Simulation summary

According to r²SCAN molecular dynamics, the recoil ejection of AlF from the surface of initially adsorbate-free Al(111) slab with F added at an areal density of 10.9 nm⁻² (kick along the outward normal to the group AlF as a whole with ligands that it shared with its neighbours, which has 6 Al-Al and 1 F-Al bonds to the surface and whose Al lies 4.28 Å below the highest atom, 0.83 nm² cell at 0 K, one trajectory after a recoil of 4.375 eV) has a Δz(AlF, t = 13.76 fs) of 0.57 Å, a Δz(AlF, t = 28.19 fs) of 1.07 Å, a Δz(AlF, t = 44.61 fs) of 1.53 Å, a Δz(AlF, t = 70.34 fs) of 2.02 Å, a Δz(AlF, t = 119.37 fs) of 2.51 Å and a Δz(AlF, t = 168.41 fs) of 3.01 Å.